Computed values

Within r²SCAN+U, monoclinic SrNiRu2O8 in C2/m, No. 12 is found to have a spacing between the uppermost valence band and the next one of like spin of 0.17 eV.